{"compound": "ordered In0.5Al0.25Ga0.25P0.5Sb0.5", "space_group": "Pm, monoclinic", "method": "revTPSS", "alloy formation enthalpy from the Pm parent compounds InGaPSb and InAlPSb [meV atom⁻¹]": 0.714}